Q: What does LDA give for D03 Cu$_{3}$Al (+2% [001] uniaxial strain)?
A: The volume is 11.7 Å³ per atom.